First-principles data

At the r²SCAN level, α-GaPO$_4$ shows a formation energy of -2.31 eV per atom. As measured, it has a formation enthalpy of -1413 kJ/mol (trigonal).

At the HSE level, the (100) surface of zincblende GeSi (F$\bar{4}$3m) (Si termination above Ge, from the bulk band edges) shows an electron affinity χ of 4.06 eV.